Simulation summary

According to r2SCAN molecular dynamics, a PKA on the Sb sublattice of Sb2Te3 (tetradymite structure, primary knock-on atom coordinated by 6 Te, 140-atom simulation cell at 0 K with the r2SCAN+rVV10 lattice, Miller-Bravais recoil direction [-0.38 -0.62 1 0.15], 31° from the nearest bond direction, straight-line path passing 1.5 Å from the Te atom 2.6 Å ahead, single 7.57 eV recoil event) has a potential energy increase ΔU with respect to the ideal lattice after 866.24 fs of 2.65 eV and a potential energy increase ΔU with respect to the ideal lattice after 1293.74 fs of 2.46 eV.